Computed values

Within PBE0, Sc5In2N7 (C2/m) (C2/m order with 33% unlike pairs) (remark: doubtful: it includes the strain energy of another functional's geometry) is found to have a relative energy vs. the C2/m ordering with 38% heteroatomic pairs of 0.804 meV per atom.